First-principles data

| Formula | Symmetry | Method | Cell volume per atom [Å³/atom] |
|---|---|---|---|
| tetragonal Ag2NiZn3 | P4/mmm, no. 123 | SevenNet-0 (machine-learned potential) | 14.8 |
| cubic AlPtSi | F-43m, no. 216 | HSE06 | 16.2 |